- α-Al2O3, H atom occupying an O lattice site (H(O)), off-site H (H_i-vacancy-like), q = -2, spin moment 1 μB per defect, n_def = 1×10²⁰ cm⁻³, carrier scattering not included: PBEsol (partly with r2SCAN force constants) + T-matrix and Boltzmann transport (remark: the same calculation in r2SCAN missed its lab check on dopants that give free carriers; the defect's scattering is probably a little low; leaves out scattering by the defect's spin or reorientation) lattice thermal conductivity at 300 K (perpendicular to c) 23.1 W/(m K), lattice thermal conductivity at 300 K (along c) 22.4 W/(m K)
- amorphous HfO2/amorphous SiO2 heterostructure, interstitial O (charge 0; 2.2 Å into the amorphous SiO2 from the interface; nearest its centre are O at 0.0 Å, O at 1.5 Å and Si at 1.7 Å) in a stack: PBEsol on HSE06 geometries (remark: atoms' shifts narrowly missed their lab check; one small model of the interface) initial-state O 1s binding-energy shift caused by the defect (one atom 3.0 Å from the defect's centre, the lower in value of 2 sorts there) 0.06 eV, initial-state O 1s binding-energy shift caused by the defect (one atom 3.0 Å from the defect's centre, the higher in value of 2 sorts there) 0.15 eV, initial-state O 1s binding-energy shift caused by the defect (one atom 3.2 Å from the defect's centre, the lower in value of 2 sorts there) -0.04 eV, initial-state O 1s binding-energy shift caused by the defect (one atom 3.2 Å from the defect's centre, the higher in value of 2 sorts there) 0.05 eV, initial-state Hf 4f binding-energy shift caused by the defect (one atom 3.3 Å from the defect's centre) 0.14 eV, initial-state Si 2p binding-energy shift caused by the defect (one atom 3.4 Å from the defect's centre) 0.01 eV
- amorphous InGaZnO_x (In/Ga/Zn molar ratio 2/3/1), O atom (bonded to 2 Ga; to 1 In and 2 Ga without the defect; 2.96 Å from the defect) at interstitial H (charge -1; as a hydroxyl; nearest metals Ga at 2.5 Å, In at 2.7 Å, Ga at 2.9 Å, In at 2.9 Å and Ga at 3.1 Å): DFT-r2SCAN (remark: such values missed their lab check; a learned potential made the glass; metals trap two of the electrons, and in HSE06 such forms are almost never as stable as charge +1) quadrupole coupling C_Q of ¹⁷O 4.59 MHz, field-gradient asymmetry η 0.71
- the second intermediate in the aqueous cleavage of the Si-C bond of SiH-CH2 at a corner of the cage Si4(CH2)6, whose other corners bear H (a cluster model of SiC) by acid hydrolysis with H3O⁺, 3 further explicit waters, etchant at 1 mol/L, dissociative path; at this point: with the bond broken and nothing in its place: B3LYP-D4/C-PCM Si-C distance (bond to the leaving group) 2.612 Å
- monoclinic HfO2, Si–Li defect pair (Si(Hf)–Li(i)), defect charge 0, electron spin 1/2, point symmetry ~C1: DFT-HSE06 (remark: this charge is never the stable one) net spin on all the Hf atoms 0.03 electrons, net spin on all the Li atoms 0.12 electrons, net spin on all the O atoms 0.32 electrons, net spin on all the Si atoms 0.53 electrons
- GaN, Zn–Be defect pair (Zn(Ga)–Be(i)), charge +1, Cs symmetry, local vibrational mode: the 3rd highest of 7, in a phonon gap: PBEsol at r2SCAN's lattice (remark: its lab check passed, but had no case like this) harmonic wavenumber 493 cm-1
- cubic Cu (#225), substitutional Ta-Ta pair on Cu sites, separated by 4.42 Å, their lattice sites by 4.37 Å, 2 host atoms adjacent to both, 108-site supercell: PBEsol on rescaled r2SCAN geometries (remark: the same calculation in r2SCAN missed its lab check on indium's pairs in Cu and Ag; the interaction reaches far, so further shells and periodic images may matter) binding energy (positive if they attract) 0.176 eV
- non-crystalline In-Zn oxide of metal composition In:Zn = 2:1, O atom (bonded to 3 In and 1 Zn at 1.91 to 2.64 Å), undefected host, quenched structure no. 6: LAK on r2SCAN geometries (remark: such values missed their lab check; a learned potential made the glass) quadrupole coupling C_Q of ¹⁷O 3.34 MHz
- PtHF5 + SiH4 → PtH2F4 + SiH3F (gas-phase ligand exchange): PBE0-D3(BJ)//ωB97X-D3(BJ) (remark: not checked against measurements; a species has a lower, rearranged form; strong spin-orbit coupling is left out) reaction enthalpy at 298 K -554.5 kJ/mol
- α-cristobalite SiO2(101) with 4.9 single silanols per nm², Si atom (in H2IO3Si; bonded to H, O and I, and to O of the surface) of the adsorbed product of the step O-SiH2I* + O3 → O-SiHI(OOOH)* (earlier: SiH2I2 binds at O-H and loses I as HI), coverage 0.61 per nm²: PBEsol ΔSCF on r2SCAN+rVV10 geometries (remark: not checked against measurements; the product may have lower forms) core-level Si 2p3/2 binding-energy shift (relative to Si bonded to 2 H and 2 I in gaseous SiH2I2) 0.27 eV
- gaseous Se(OMe), name: methoxoselenium: G0W0@ωB97X-D3(BJ)//ωB97X-D3(BJ) (remark: not checked against measurements) binding energy of occupied level 7 (counted from the highest, with levels of like energy grouped) 15.7 eV, binding energy of occupied level 8 (counted from the highest, with levels of like energy grouped) 16.2 eV, binding energy of occupied level 9 (counted from the highest, with levels of like energy grouped) 16.3 eV, binding energy of occupied level 10 (counted from the highest, with levels of like energy grouped) 20.5 eV, binding energy of occupied level 11 (counted from the highest, with levels of like energy grouped) 21.3 eV, binding energy of occupied level 12 (counted from the highest, with levels of like energy grouped) 23.3 eV
- bare Ru(0001), band of the symmetric Ru-Si stretch of SiH bonded to three Ru (mixed with the wag of H bonded to Ru and Si; one mode per cell) at the reacting site before the step Cl* + SiH3* → SiH3Cl (earlier: SiH3Cl dissociates at its bond to Cl), 1.0 nm² cell: DFT-PBEsol (remark: such values missed their lab check in r2SCAN+rVV10) harmonic wavenumber 398 cm-1
- non-crystalline Ga-Zn oxide of metal composition Ga:Zn = 1:1, Ga atom (neighbours O at 1.83, 1.86, 1.86 and 1.87 Å; nearest metal Ga at 2.91 Å; 2.4 Å from the defect) at interstitial H (charge +1; as a hydroxyl; nearest metals Ga at 2.4 Å, Zn at 2.4 Å, Ga at 2.7 Å, Ga at 2.7 Å and Zn at 2.9 Å): DFT-r2SCAN (remark: not checked against measurements; a learned potential made the glass; includes a lasting rearrangement of the glass; without the cell's charged background, about 0.2 eV higher per unit of positive charge; with the core hole its sign may differ) initial-state Ga 1s binding-energy shift (relative to its element's mean in the defect-free film) 0.45 eV, initial-state Ga 1s binding-energy shift (relative to the same atom without the defect) 0.40 eV
- amorphous InGaZnO_x (In/Ga/Zn molar ratio 1/1/2), Ga atom (with a share of the trapped electrons; neighbours O at 1.87, 1.90 and 1.90 Å; nearest metal Zn at 2.42 Å; 1.63 Å from the defect) at an O vacancy with one H 3.4 Å away (charge -1; as H on metal; the missing O was bonded to 1 Ga and 3 Zn; the metals nearest to the vacant site are Zn at 1.5 Å, Ga at 1.6 Å, Zn at 2.8 Å, Zn at 3.3 Å and Zn at 3.4 Å): LAK ΔSCF on r2SCAN geometries (remark: not checked against measurements; a learned potential made the glass; metals trap two of the electrons, and in HSE06 such forms are almost never as stable as charge +1; without the cell's charged background, about 0.2 eV higher per unit of positive charge) core-level Ga 2p binding-energy shift (relative to its element's mean in the defect-free film) -0.76 eV
- Mo(110) with one threefold-site O atom per two top-layer Mo atoms (2×1 periodicity), C atom (in C9H24N3Zr; bonded to 2 H, N, C and Zr) of reacted Zr(NEtMe)4 (split into C9H24N3Zr (on Mo and O) and C3H8N (on Mo)), coverage = 0.55/nm2: PBEsol ΔSCF on r2SCAN+rVV10 geometries (remark: not checked against measurements; other products may be lower) core-level C 1s binding-energy shift (relative to C bonded to 2 H, N and C in gaseous Zr(NEtMe)4, after adding the adsorbate-free surface's work function) 0.29 eV
- Ti monomer at an A step (square microfacet) on Co(0001): RPBE (remark: the same calculation in r2SCAN+rVV10 missed its lab check on barriers) hopping barrier on the upper terrace 0.159 eV, hopping barrier along the step's foot 0.220 eV, barrier for descending the step by exchange, from its upper edge 0.316 eV, Ehrlich-Schwoebel barrier by exchange (descent saddle less terrace saddle) 0.503 eV